Computed values

- Rb2LiAsO4 (Cmc21): AFQMC on cohesion (against r2SCAN) change in cohesive energy on going from DFT to auxiliary-field QMC 0.04 eV/atom
- Mg2Ge3O8 (C2/m): AFQMC on cohesion (against r2SCAN) change in cohesive energy on going from DFT to auxiliary-field QMC 0.00 eV/atom
- BaSnTeO6 (P312): AFQMC on cohesion (against r2SCAN) change in cohesive energy on going from DFT to auxiliary-field QMC -0.04 eV/atom
- perovskite KZnF3 (Pm-3m): AFQMC on cohesion (against r2SCAN) change in cohesive energy on going from DFT to auxiliary-field QMC -0.02 eV/atom